r²SCAN with semicore states run on amorphous InGaZnO4 quenched at 270 K/ps, Ga atom (bonded to 4 O at 1.79 to 1.90 Å), defect-free, quenched sample 3 (remark: such values missed their lab check; a learned potential made the glass; the sign means little, as η is near 1) finished: ⁷¹Ga C_Q = -18.7 MHz
HSE06 on r²SCAN geometries run on amorphous-phase Ga2O3, Ga atom (bonded to 4 O; 2.32 Å from the defect) at interstitial H (charge +1; as a hydroxyl; nearest metals Ga at 2.2 Å, Ga at 2.3 Å, Ga at 2.6 Å, Ga at 2.9 Å and Ga at 2.9 Å) (remark: such values missed their lab check; a learned potential made the glass; includes a lasting rearrangement of the glass) finished: ⁷¹Ga C_Q = -22.6 MHz